Calculated properties

Compound  Case  Method  Remark  Result
initially clean Al(110) surface with Br at a coverage of 6.7 × 10¹⁴ cm⁻²  recoil ejection of Al from the surface, θ = 0° kick along the outward normal to Al, 9.541 eV, anchored by 7 Al-Al and 2 Al-Br bonds, 2.24 Å below the highest atom, 0.90 nm² cell, 0 K, single trajectory  r2SCAN molecular dynamics  -  polar angle of the AlBr<sub>2</sub> flight direction upon escape from the surface 2 degrees; surface-parallel component of the AlBr<sub>2</sub> translational energy at escape 0.00 eV; KE_rot + KE_vib of AlBr<sub>2</sub> as it clears the surface 2.81 eV; total kinetic energy of the slab atoms at the moment the AlBr<sub>2</sub> comes clear 1.21 eV; max. displacement in the slab as the AlBr<sub>2</sub> group gets clear 0.32 Å
α-cristobalite SiO<sub>2</sub>(101) with 4.9 ≡Si–OH per nm² and 3.7 added HCl per nm²  recoil ejection of H from the surface, kick along the outward normal to the H atom and not to its ligands, which has 1 H-Cl bond to the surface or its ligands and lies 0.40 Å below the highest atom, 1.63 nm² cell at 0 K, one trajectory after a recoil of 6.118 eV  r2SCAN molecular dynamics  -  ejection angle from the surface normal as the H clears the surface 71 degrees; in-plane kinetic energy of H on leaving the surface 1.41 eV; slab kinetic energy at the moment of H escape 0.20 eV; maximum atomic displacement in the slab as the H atom clears the surface 0.14 Å
reconstructed amorphous Al<sub>2</sub>O<sub>3</sub> with F  recoil ejection of AlF from the surface, 21.05 eV recoil along the outward surface normal applied to AlF as a unit, bridging ligands included, 4 Al-O, 1 Al-F and 1 F-Al surface bonds, Al 2.99 Å beneath the topmost atom, 1.11 nm² supercell, T = 0 K, single MD trajectory  r2SCAN molecular dynamics  a learned potential made the glass  polar angle of the AlF<sub>2</sub> flight direction upon escape from the surface 36 degrees; surface-parallel component of the AlF<sub>2</sub> translational energy at escape 1.31 eV; KE_rot + KE_vib of AlF<sub>2</sub> as it clears the surface 1.36 eV; total kinetic energy of the slab atoms at the moment the AlF<sub>2</sub> comes clear 2.66 eV; max. displacement in the slab as the AlF<sub>2</sub> group gets clear 0.88 Å
reconstructed amorphous InGaZnO<sub>4</sub> with OH, then OH replaced by Br at 6.9 per nm²  recoil ejection of ZnBr from the surface, kick along the outward normal to the group ZnBr as a whole with ligands that it shared with its neighbours, which has 2 Zn-O, 1 Zn-Br, 1 Br-In and 1 Br-Zn bonds to the surface and whose Zn lies 1.66 Å below the highest atom, 1.16 nm² cell at 0 K, one trajectory after a recoil of 4.775 eV  r2SCAN molecular dynamics  may be off, as the trajectory didn't conserve energy well; a learned potential made the glass  polar angle of the ZnBr<sub>2</sub> flight direction upon escape from the surface 35 degrees; surface-parallel component of the ZnBr<sub>2</sub> translational energy at escape 0.26 eV; KE_rot + KE_vib of ZnBr<sub>2</sub> as it clears the surface 0.51 eV; total kinetic energy of the slab atoms at the moment the ZnBr<sub>2</sub> comes clear 0.62 eV; max. displacement in the slab as the ZnBr<sub>2</sub> group gets clear 2.84 Å